First-principles data

a Se vacancy near the interface of h-BN on monolayer WSe2 (1.6 Å into the monolayer WSe2 from interface 1) was studied in TASK (remark: one site in one model; shallow levels aren't counted; includes a wider rearrangement of the stack), where its stable charge state with the Fermi level at the VBM of monolayer WSe2 equals 0.00 e and its thermodynamically stable charge state q at EF = Ec of monolayer WSe2 equals -1 e.